First-principles data

[HSE06-D3(BJ)//r²SCAN+rVV10] amorphous SiO2 with 4.1 OH per nm², SiH3Cl adsorbed, 1.45 nm² cell (remark: not checked against measurements; one patch of a glass that a learned potential made; the slab has a lower form): non-dissociative adsorption energy (negative if bound) = -0.64 eV
[RPBE//r²SCAN+rVV10] clean Cu(111), bis(cyclopentadienyl)dihydridomolybdenum adsorbed, 0.88 nm² surface unit cell (remark: not checked against measurements): non-dissociative adsorption energy (negative if bound) = 0.38 eV
[rev-vdW-DF2//r²SCAN+rVV10] a-Si₃N₄ with 4.3 NH₂/nm² and 4.3 NH/nm², tetrakis(dimethylamido)hafnium adsorbed on a full inhibitor layer of CF3COOH (bound by CF3COOH + NH2* → C2O2F3* + NH3; 3.4 per nm²), less one molecule per cell,, 1.16 nm² surface unit cell (remark: not checked against measurements; one patch of a glass that a learned potential made; the slab has a lower form): non-dissociative adsorption energy (negative if bound) = -0.67 eV
[rev-vdW-DF2//r²SCAN+rVV10] clean W(110), bis(cyclopentadienyl)dihydridomolybdenum adsorbed on a full inhibitor layer of (dimethylamino)trimethylsilane (bound by SiMe3(NMe2) → SiC5H14N* + ½ H2; 2.0 per nm²), 1.48 nm² surface unit cell (remark: not checked against measurements): non-dissociative adsorption energy (negative if bound) = -0.56 eV
[r²SCAN+rVV10] pristine TiN(100), MoO2Cl2 adsorbed on a full inhibitor layer of 3-hexyne (bound by hexyne → C6H9* + ½ H2; 2.8 per nm²), 1.78 nm² surface unit cell (remark: not checked against measurements; its electronic state is in doubt): non-dissociative adsorption energy (negative if bound) = -3.56 eV
[ωB97M-V//r²SCAN+rVV10] amorphous Al₂O₃ with 7.2 OH/nm², Mo(CO)6 adsorbed on a full inhibitor layer of ethanethiol (bound by EtSH + OH* → C2H5S* + H2O; 4.5 per nm²), less one molecule per cell,, 1.11 nm² surface unit cell (remark: not checked against measurements; one patch of a glass that a learned potential made; the slab has a lower form): non-dissociative adsorption energy (negative if bound) = -0.75 eV
[rev-vdW-DF2//r²SCAN+rVV10] clean Pt(111), tetrakis(dimethylamido)hafnium adsorbed on a full inhibitor layer of ethanol (bound by EtOH → C2H5O* + ½ H2; 4.2 per nm²), 1.67 nm² surface unit cell (remark: not checked against measurements; the reference layer relaxed to a lower form): non-dissociative adsorption energy (negative if bound) = -0.30 eV
[RPBE//r²SCAN+rVV10] clean Co(0001), bis(cyclopentadienyl)cobalt adsorbed, 0.84 nm² surface unit cell (remark: not checked against measurements; crowded by its periodic images; the adsorbed molecule has a nearly broken bond): non-dissociative adsorption energy (negative if bound) = 0.95 eV
[HSE06-D3(BJ)//r²SCAN+rVV10] amorphous HfO₂ with 6.7 OH/nm², (cyclopentadienyl)tris(dimethylamido)hafnium adsorbed on a full inhibitor layer of HCOOH (bound by HCOOH + OH* → CHO2* + H2O; 6.7 per nm²), less one molecule per cell,, 1.19 nm² surface unit cell (remark: not checked against measurements; one patch of a glass that a learned potential made): non-dissociative adsorption energy (negative if bound) = -1.10 eV
[rev-vdW-DF2//r²SCAN+rVV10] amorphous WO₃ surface bearing 4.1 OH groups per square nanometer, a model of the native oxide on W metal, H2 adsorbed on a full inhibitor layer of (dimethylamino)trimethylsilane (bound by SiMe3(NMe2) + H* → SiC3H9* + C2H7N; 2.7 per nm²), 1.46 nm² surface unit cell (remark: r2SCAN+rVV10 missed its lab check on layers' densities and losses; one patch of a glass that a learned potential made): non-dissociative adsorption energy (negative if bound) = -0.08 eV
[optB88-vdW//r²SCAN+rVV10] bare C54-TiSi2(001), HfCl4 adsorbed on a full inhibitor layer of butanal (bound by butanal → C4H7O* + H*; 3.8 per nm²), less one molecule per cell,, 1.57 nm² cell (remark: not checked against measurements; the inhibitors move aside, over an unknown barrier; the slab has a lower form): non-dissociative adsorption energy (negative if bound) = -1.72 eV
[optB88-vdW//r²SCAN+rVV10] clean Mo(110), MoO2Cl2 adsorbed on a full inhibitor layer of trichloro(propyl)silane (bound by Si(nPr)Cl3 → SiC3H7* + 3 Cl*; 2.0 per nm²), less one molecule per cell,, 1.54 nm² surface unit cell (remark: not checked against measurements; the inhibitors move aside, over an unknown barrier; the reference layer relaxed to a lower form): non-dissociative adsorption energy (negative if bound) = -3.63 eV
[rev-vdW-DF2//r²SCAN+rVV10] amorphous TiO₂ with 4.1 OH/nm², tris(acetylacetonato)ruthenium adsorbed, 1.46 nm² surface unit cell (remark: not checked against measurements; a lower, reacted state exists; one patch of a glass that a learned potential made): non-dissociative adsorption energy (negative if bound) = -1.23 eV
[r²SCAN+rVV10] pristine NiAl(110), tetrakis(dimethylamido)hafnium adsorbed, 0.92 nm² surface unit cell (remark: not checked against measurements; crowded by its periodic images): non-dissociative adsorption energy (negative if bound) = -2.44 eV
[RPBE//r²SCAN+rVV10] clean Ru(10-10), butanethiol adsorbed, 0.92 nm² surface unit cell (remark: not checked against measurements; its electronic state is in doubt; r2SCAN+rVV10's magnetism here may be an artefact): non-dissociative adsorption energy (negative if bound) = -0.67 eV
[r²SCAN+rVV10] AlN(0001), with NH2 on three in four of the top Al atoms and NH3 on the rest, dicarbonyl(methylcyclopentadienyl)(nitrosyl)molybdenum adsorbed, 1.00 nm² cell (remark: not checked against measurements; the polar slab has an unscreened field): non-dissociative adsorption energy (negative if bound) = -0.70 eV